Formula  Space group  Case  Functional  Remark  Result  lab value
(0 1 0)-oriented BaAg<sub>5</sub>Zn<sub>2</sub> surface  Immm, No. 71  3.8 Å film  HSE06  -  calculated energy band gap 0.0 eV  -
In2TeS  Pmn21  -  PBEsol  -  bulk elastic modulus 29 GPa  -
HfZr<sub>2</sub>TiTe<sub>8</sub>  P2/m, No. 10  Br substitutional on Te (next to 1 Ti and 2 Zr), 1 in 16  HSE06+D3(BJ)  -  D(E) averaged from about 0.4 eV below to about 0.4 eV above E<sub>F</sub> 0.282 states/eV per atom  -
(10-11)-oriented V<sub>2</sub>Mo<sub>3</sub> surface  R-3m, No. 166  3.6 Å film  r2SCAN  -  surface energy γ 3.2 J/m2  -
Ca<sub>2</sub>Rh<sub>4</sub>NiB<sub>4</sub>  Fmmm, No. 69  Au substitutional on Rh (site 1 of 2), 1 in 12  r2SCAN  -  lattice parameter along the a axis 5.469 Å; b lattice parameter 9.479 Å; c lattice constant 11.17 Å; average distance from the dopant site to its 4 nearest neighbors 2.291 Å; per-atom volume change ΔV/V<sub>0</sub> 1.058 %  -
Y<sub>8</sub>GaSe<sub>4</sub>S<sub>3</sub>  R-3m, No. 166  -  PET-OMAD-S (machine-learned potential)  -  elastic constant C<sub>44</sub> 64.23 GPa; Hill-averaged Poisson ratio 0.302  -
Pd<sub>5</sub>Au<sub>2</sub>Te  C2/m, No. 12  -  r2SCAN  -  D(E) averaged from about 0.4 eV below to about 0.4 eV above E<sub>F</sub> 0.593 states/eV per atom  -
HgZn<sub>2</sub>S<sub>2</sub>Se  P3m1, No. 156  Tl substitutional on Hg, 1 in 4  SCAN+rVV10  doubtful: the moment doesn't fit the electron count, so bands are partly filled on this k-mesh  total magnetic moment per cell 0.777 μ_B; largest on-site spin moment 0.173 μ_B  -
SrMgAl4  P6/mmm  (10-10) surface, 12.0 Å film  HLE17  doubtful  D(E) averaged from about 0.2 eV below to about 0.2 eV above E<sub>F</sub> 0.369 states/eV per atom  -
InGa<sub>5</sub>TeSe<sub>5</sub>  -  sheet  SOGGA  doubtful  electron affinity 4.0 eV  -
(1 0 1)-oriented rutile VO<sub>2</sub> surface  P4<sub>2</sub>/mnm, No. 136  4.8 Å film  WC  -  electron work function 5.1 eV  VO2 (P21/c): work function = 4.81 eV
CuGe<sub>2</sub>As<sub>3</sub>  Cc, No. 9  Si substitutional on Ge (site 1 of 2), 1 in 12  TM  -  calculated energy gap between occupied and unoccupied states 0.000 eV  -
Cs3GaP2  P21/c  -  r2SCAN  -  formation energy -0.6 eV per atom  -
rhombohedral BiAlO<sub>3</sub>  -  P substitutional on Bi, 1 in 8  r2SCAN  -  substitution energy -0.1 eV  -
MnSeTe  P3m1, No. 156  sheet, 2 layers  SCAN+rVV10  doubtful  electron work function 4.8 eV  -
LaYGaAl  F-43m, No. 216  neutral Al-site vacancy, 32-atom cell, from the pure elements  r2SCAN  doubtful  formation enthalpy 1.0 eV  -